First-principles data

Compound & Symmetry & Method & Remark & Mixing energy relative to InGaP2 and InGaSb2 in the Cm structure [meV per atom] \\
\hline
In3Ga3Sb2P4 & Cm, No. 8 & r2SCAN+SOC & doubtful: it includes the strain energy of another functional's geometry & 47.55 \\